Calculated properties

hexagonal La₂O₃, Ni_{La}, charge +1, spin 2, about Cs symmetry, nucleus: La with 7 O at 2.32 to 2.68 Å, 5.97 Å from the atom with the most spin | PBEsol on HSE06 geometries (remark: hardly checked against measurements for such a metal; a lower, rearranged state exists; the isotropic part lacks core polarization) | isotropic part of the ¹³⁹La hyperfine tensor: -2.77 MHz | anisotropic ¹³⁹La hyperfine coupling constant b (A∥ = a + 2b): 4.64 MHz